DFT results

C15H11N3O3 (Cc, monoclinic) was studied in r2SCAN+rVV10, where its H–N nearest-neighbor distance equals 1.02 Å, its C–H nearest-neighbor distance equals 1.07 Å, its distance between nearest carbon atoms equals 1.21 Å, its O–N nearest-neighbor distance equals 1.23 Å, its C–O nearest-neighbor distance equals 1.24 Å and its C–N nearest-neighbor distance equals 1.36 Å. MnCr2HfS6 (R3, rhombohedral) was studied in r2SCAN meta-GGA, where its electron density-of-states effective mass equals 2.5 m₀, its effective density of states in the conduction band at 300 K equals 9.8e+19 cm^-3, its separation between the lowest conduction band and the next one of the same spin equals 0.33 eV, its energy offset to the CBM of the other spin channel equals 0.57 eV, its mh* equals 1.6 m₀ and its effective hole mass for density of states calculations equals 4.1 m₀. Pb2FeO2BrCl (Cm, monoclinic) was studied in HSE06 hybrid DFT, where its max abs(m) in Fe atomic spheres equals 3.30 μB. Within r2SCAN meta-GGA, WFe2Ni (P4/mmm) is found to have a logarithmic derivative of the magnetic moment with respect to volume of 2.55 and a hydrostatic bulk modulus of 229 GPa. Within r2SCAN+rVV10, C3H11N11O3 (P-1) is found to have a 2p-projected electron count per N site in the occupied bands of 3.3 and a mean energy of the filled nitrogen 2p states measured from the valence band edge of -4.81 eV. Sr4Bi3F17 (P1) was studied in r2SCAN shifted to the HSE06 gap, where its threshold energy for direct absorption of 1 per micrometer equals 6.43 eV, its calculated excess of the optical onset over the energy gap equals 0.04 eV, its threshold energy for direct absorption of 10 per micrometer equals 6.71 eV, its absorption coefficient at 589 nm from direct transitions equals 0.00 per μm and its theoretical maximum power conversion efficiency of a 0.5 μm thick solar cell from direct absorption equals 0.0 %. Sr2YFe3O8 (P4/mmm, tetragonal) was studied in r2SCAN+U, where its C11 equals 264 GPa, its C12 equals 154 GPa, its C13 equals 87.0 GPa, its C33 equals 196 GPa, its C44 equals 63.5 GPa and its C66 equals 125 GPa. Within r2SCAN meta-GGA, PdAg2Au3 (Fddd, orthorhombic) is found to have an Ag–Au nearest-neighbor distance of 2.87 Å, a distance between nearest gold atoms of 2.88 Å and a Pd–Au nearest-neighbor distance of 2.88 Å. Within r2SCAN+rVV10, Ba2AlSbSe5 (Cmc21, orthorhombic) is found to have an energy offset between the first and second valence bands of 0.09 eV. Within r2SCAN+U, LiCuMn2O6 (Cm, monoclinic) is found to have an avg. Bader vol. (Li) of 3.3 Å3, an avg. Bader vol. (Cu) of 10.4 Å3, an avg. Bader vol. (Mn) of 6.6 Å3 and an avg. Bader vol. (O) of 13.8 Å3. Within r2SCAN+rVV10, AgGaSnSe4 (I-4) is found to have a Sn-site Vzz of 2.56 ×10²¹ V/m², an electric field gradient asymmetry η at the tin nucleus of 0.00, a Se-site Vzz of -25.3 ×10²¹ V/m² and an electric field gradient asymmetry η at the selenium nucleus of 0.95. Li2FeCl4 (Cmmm, orthorhombic) was studied in r2SCAN+U, where its volume per atom equals 19.5 Å³/atom.